Computed values

α-quartz silicon dioxide, Na in an interstitial position neighboring substitutional Hf on the Si site (Naᵢ–Hf_Si), charge 0, spin 1/2, about C1 symmetry, nucleus: O with 2 Si at 1.62 to 1.63 Å, 3.39 Å from the atom with the most spin by HSE06 (remark: this charge is never the stable one) => integrated p spin density inside the atomic PAW sphere 0.007 electrons
monoclinic HfO2 (P21/c), S on O's site next to Ti on Hf's site, charge +1, spin 1/2, on the O site with 3 Hf at a mean 2.08 Å, about C1 symmetry, nucleus: O with 3 Hf at 2.07 to 2.13 Å, 3.05 Å from the atom with the most spin by HSE06 (remark: this charge is never the stable one) => integrated p spin density inside the atomic PAW sphere 0.018 electrons
aluminum nitride (AlN), H in an interstitial position neighboring substitutional Li on the Al site (Hᵢ–Li_Al), charge +1, spin 1, about Cs symmetry, nucleus: N with 3 Al at 1.90 to 1.94 Å and 1 Li at 2.03 Å, with the most spin, mean of 2 alike by HSE06 (remark: the ground state is unsure) => integrated p spin density inside the atomic PAW sphere 0.497 electrons
theta-aluminum oxide (C2/m, monoclinic), substitutional Si on the Al site neighboring substitutional Hf on the Al site (Si_Al–Hf_Al), charge +1, spin 1/2, on the Al site with 4 O at a mean 1.77 Å and the Al site with 6 O at a mean 1.93 Å, about Cs symmetry, nucleus: O with 1 Si at 1.63 Å and 2 Al at 1.97 Å, 3.4 Å from the atom with the most spin by HSE06 (remark: this charge is never the stable one) => integrated p spin density inside the atomic PAW sphere 0.008 electrons
gallium(III) nitride (GaN), substitutional In on the Ga site neighboring substitutional Cd on the Ga site (In_Ga–Cd_Ga), charge +1, spin 1, about C1 symmetry, nucleus: N with 3 Ga at 1.93 to 1.95 Å and 1 Cd at 2.20 Å, 3.54 Å from the atom with the most spin by HSE06 => integrated p spin density inside the atomic PAW sphere 0.288 electrons
β-Ga2O3 (C2/m), Zn on Ga's site next to Zn on Ga's site, charge -1, spin 1/2, on the Ga site with 4 O at a mean 1.84 Å and the Ga site with 4 O at a mean 1.84 Å, about Cs symmetry, nucleus: O with 3 Ga at 1.85 to 1.99 Å, 2.55 Å from the atom with the most spin by HSE06 => integrated p spin density inside the atomic PAW sphere 0.085 electrons
monoclinic zirconium dioxide (P2₁/c, monoclinic), substitutional La on the Zr site neighboring substitutional Cl on the O site (La_Zr–Cl_O), charge +1, spin 1/2, on the O site with 3 Zr at a mean 2.09 Å, about C1 symmetry, nucleus: O with 3 Zr at 2.03 to 2.18 Å, 2.65 Å from the atom with the most spin by HSE06 (remark: this charge is never the stable one) => integrated p spin density inside the atomic PAW sphere 0.038 electrons